Compound; Case; Theory; Remark; ¹⁷O NMR quadrupolar coupling parameter C_Q [MHz]; EFG asymmetry parameter η
low-density amorphous InGaZnO4 (5.24 g/cm³); "O atom (bonded to 1 In, 1 Ga and 2 Zn; 2.24 Å from the defect) at an O vacancy (charge 0; the missing O was bonded to 2 Ga and 1 Zn; nearest metals Ga at 1.7 Å, Ga at 1.8 Å, Zn at 1.9 Å, Zn at 2.9 Å and Zn at 3.6 Å)"; r²SCAN; "such values missed their lab check; a learned potential made the glass"; -3.11; 0.17